DFT results

| Compound | Theory | Remark | EGB [J m⁻²] | Excess volume per unit area [Å] |
|---|---|---|---|---|
| Σ5 (001) twist grain boundary in fcc Al | DFT (r2SCAN) | this method missed its lab check | 0.483 | 0.28 |